Calculated properties

BaCaSb (space group I4/mmm), element: F; r2SCAN+rVV10; magnitude of the volume change per added F atom: 9.0 Å³
Er7Ir2Po2 (space group Imm2); r2SCAN meta-GGA; magnitude of the volume change per added F atom: 3.3 Å³
Er₇Au₂Po₂ (space group Imm2), element: F; r2SCAN meta-GGA; magnitude of the volume change per added F atom: 7.2 Å³